Computed values

PBE0-D3(BJ)//ωB97X-D3(BJ) predicts that gaseous iPrCpH (name: 1-isopropylcyclopentadiene) has a VIE of 7.88 eV and an adiabatic IE of 7.64 eV. r2SCAN-D4//ωB97X-D3(BJ) predicts that gaseous CuCl(py) (name: chloro(pyridine)copper) (remark: not checked against measurements; the double hybrid and the other functionals disagree) has a VIE of 8.28 eV and an adiabatic IE of 8.21 eV. PBE0-D3(BJ)//ωB97X-D3(BJ) gives gaseous SiMe2(OH)2 (name: dihydroxydimethylsilane) (remark: not checked against measurements) a VIE of 10.26 eV and an adiabatic IE of 9.40 eV. r2SCAN-D4//ωB97X-D3(BJ) gives gaseous Mg(NH2)(NEt2) (name: amido(diethylamido)magnesium) (remark: not checked against measurements) a VIE of 7.01 eV, an adiabatic IE of 6.79 eV, an adiabatic electron affinity of 0.31 eV and a vertical electron detachment energy of the anion of 1.01 eV. B2GP-PLYP-D3(BJ)//ωB97X-D3(BJ) gives gaseous BO2 (name: boron dioxide) (remark: not checked against measurements) a VIE of 13.17 eV, an adiabatic IE of 13.11 eV, a VEA of 4.55 eV and a vertical electron detachment energy of the anion of 4.56 eV. r2SCAN-D4//ωB97X-D3(BJ) predicts that gaseous Zn(dmae)2 (name: bis(2-dimethylaminoethoxo)zinc) (remark: not checked against measurements) has a VIE of 7.27 eV and an adiabatic ionization energy (rearranged cation) of 7.05 eV. ωB97M-V//ωB97X-D3(BJ) gives gaseous WCl5(NCO) (name: pentachloro(isocyanato)tungsten) (remark: not checked against measurements) a VIE of 11.13 eV and an adiabatic IE of 9.99 eV. PBE0-D3(BJ)//ωB97X-D3(BJ) predicts that gaseous NCl3 (name: nitrogen trichloride) has a VIE of 10.24 eV. r2SCAN-D4//ωB97X-D3(BJ) gives gaseous Sn(OH)(acac) (name: (acetylacetonato)(hydroxo)tin) (remark: not checked against measurements) a VIE of 8.62 eV, an adiabatic IE of 8.06 eV, a VEA of 0.27 eV, an adiabatic electron affinity of 0.71 eV and a vertical electron detachment energy of the anion of 1.04 eV. r2SCAN-D4//ωB97X-D3(BJ) gives gaseous TiCp(OMe)2 (name: (cyclopentadienyl)dimethoxotitanium) (remark: not checked against measurements) a VIE of 6.32 eV and an adiabatic IE of 6.21 eV. r2SCAN-D4//ωB97X-D3(BJ) gives gaseous Zn(CH2Ph)Cl (name: (benzyl)chlorozinc) (remark: this method's mean absolute error is over its lab check's limit) a VIE of 8.32 eV. B2GP-PLYP-D3(BJ)//ωB97X-D3(BJ) predicts that gaseous NHBr2 (name: dibromoamine) has a VIE of 9.83 eV. B2GP-PLYP-D3(BJ)//ωB97X-D3(BJ) predicts that gaseous PMe2(NEt2) (name: (diethylamino)dimethylphosphine) (remark: not checked against measurements) has a VIE of 7.94 eV and an adiabatic IE of 6.91 eV. ωB97M-V//ωB97X-D3(BJ) gives gaseous IrCp(CO)(PH3) (name: carbonyl(cyclopentadienyl)(phosphine)iridium) (remark: not checked against measurements) a VIE of 6.96 eV and an adiabatic IE of 6.64 eV. CCSD(T)//ωB97X-D3(BJ) predicts that gaseous GeFBr2 (name: dibromofluorogermyl radical) (remark: not checked against measurements) has a VIE of 9.54 eV, an adiabatic IE of 8.49 eV, a VEA of 3.04 eV, an adiabatic electron affinity of 3.85 eV and a vertical electron detachment energy of the anion of 4.44 eV. PBE0-D3(BJ)//ωB97X-D3(BJ) gives gaseous SnBrI (name: bromoiodotin) (remark: not checked against measurements) a VIE of 9.09 eV, an adiabatic IE of 8.94 eV and an adiabatic electron affinity of 1.82 eV. PBE0-D3(BJ)//ωB97X-D3(BJ) predicts that gaseous AsBr3 (name: arsenic tribromide) has a VIE of 9.91 eV. B2GP-PLYP-D3(BJ)//ωB97X-D3(BJ) gives gaseous InMeI (name: iodo(methyl)indium) (remark: not checked against measurements) a VIE of 7.50 eV, an adiabatic IE of 6.62 eV and an adiabatic electron affinity of 2.22 eV. r2SCAN-D4//ωB97X-D3(BJ) gives gaseous WHF2 (name: difluorohydridotungsten) (remark: not checked against measurements; a ground state's spin is unsure) a VIE of 8.61 eV, an adiabatic IE of 8.12 eV, a VEA of 0.84 eV, an adiabatic electron affinity of 1.04 eV and a vertical electron detachment energy of the anion of 1.52 eV. CCSD(T)//ωB97X-D3(BJ) predicts that gaseous AgCl(CO) (name: carbonylchlorosilver) (remark: not checked against measurements) has a VIE of 9.94 eV, an adiabatic IE of 9.85 eV, a VEA of 0.38 eV, an adiabatic electron affinity of 0.82 eV and a vertical electron detachment energy of the anion of 1.38 eV. r2SCAN-D4//ωB97X-D3(BJ) gives gaseous Pt(MeCp)Me2 (name: dimethyl(methylcyclopentadienyl)platinum) (remark: not checked against measurements) a VIE of 6.80 eV, an adiabatic IE of 6.61 eV, a VEA of 0.97 eV, an adiabatic electron affinity of 1.50 eV and a vertical electron detachment energy of the anion of 2.03 eV. r2SCAN-D4//ωB97X-D3(BJ) predicts that gaseous MoOCl(NH2) (name: amidochlorooxomolybdenum) (remark: not checked against measurements; a ground state's spin is unsure) has a VIE of 8.19 eV, an adiabatic IE of 7.86 eV, a VEA of 1.10 eV and an adiabatic electron affinity of 1.35 eV. PBE0-D3(BJ)//ωB97X-D3(BJ) predicts that gaseous YI3 (name: yttrium triiodide) (remark: not checked against measurements) has a VIE of 9.14 eV, an adiabatic IE of 8.86 eV and an adiabatic electron affinity of 1.88 eV. r2SCAN-D4//ωB97X-D3(BJ) gives gaseous MoF(NH2) (name: amidofluoromolybdenum) (remark: not checked against measurements) a VIE of 8.15 eV, an adiabatic IE of 7.63 eV and a VEA of 0.43 eV.